Computed values

crystal	space group	theory	result
Ga6AlN7	R3m	PET-MAD-S 1.6 (machine-learned potential)	E_f -0.81 eV atom⁻¹
AuNi2Si	I4/mcm	DFT (PBEsol)	B0 188 GPa